Formula & Space group & Method & Result \\
\hline
AgNiGaF6 & P-31c & r²SCAN+U & bulk modulus B 59 GPa \\
Li8Co5Fe3O16 & P2/m & r²SCAN+U & maximum local spin magnetic moment μ_spin within a sphere 3.99 μ_B \\
perovskite mercury titanate & R-3c & DFT-r2SCAN & number of 5d electrons per mercury atom in filled states 9.9; VBM-referenced center of mass of the occupied Hg 5d partial DOS -5.05 eV; number of 3d electrons per titanium atom in filled states 1.9; VBM-referenced center of mass of the occupied Ti 3d partial DOS -3.46 eV; number of 2p electrons per oxygen atom in filled states 5.0; VBM-referenced center of mass of the occupied O 2p partial DOS -2.54 eV \\
Ba2RhSn2 & C2/m & DFT-r2SCAN & interband contribution to ε2 at 0.5 eV 32; interband contribution to ε2 at 0.75 eV 24; interband contribution to ε2 at 1 eV 23; interband contribution to ε2 at 1.25 eV 18; interband contribution to ε2 at 1.5 eV 16; interband contribution to ε2 at 2 eV 12 \\
Na3LiZr2Se6 & C2/m & r²SCAN shifted to the HSE06 gap & computed absorption onset energy minus bandgap 0.54 eV; photon energy at which the direct absorption coefficient reaches 10 μm⁻¹ 2.59 eV; direct absorption coefficient at 589 nm 0.00 per μm; η_max of an ideal 0.5 μm thick solar cell (direct transitions only) 9.9 % \\
CoGaRhS4 & P4122 & DFT-r2SCAN & V/N 17.0 A^3/atom \\
Mg6Cu7 & R-3m & DFT-r2SCAN & modulus of rigidity (G) 32.4 GPa; elastic modulus (E) 86.2 GPa; Poisson's ratio σ 0.33; density 4.99 g/cc; incompressibility K 84.0 GPa; AU 0.58 \\
HfZrP2 & P63mc & DFT-r2SCAN & orbital-resolved DOS at EF for Hf 5d (eV⁻¹ per Hf atom) 0.43; orbital-resolved DOS at EF for Zr 4d (eV⁻¹ per Zr atom) 0.55; orbital-resolved DOS at EF for P 3p (eV⁻¹ per P atom) 0.049 \\
YbRhIn2 & Cmcm & DFT-r2SCAN & modulus of rigidity (G) 30.0 GPa; elastic modulus (E) 80.2 GPa; Poisson's ratio σ 0.34; density 9.67 g/cc; incompressibility K 82.3 GPa; AU 2.0 \\
hafnium dioxide & Pbcn & DFT-r2SCAN & electron effective mass m* 1.10 m_0 \\
LiSrLa3MnO8 & Amm2 & r²SCAN+U & average Bader charge of Li 0.89 e; average Bader charge of Sr 1.59 e; average Bader charge of La 2.10 e; average Bader charge of Mn 1.94 e; average Bader charge of O -1.34 e \\
Sr2GeSi & Amm2 & DFT-r2SCAN & heat of formation -0.63 eV atom⁻¹ \\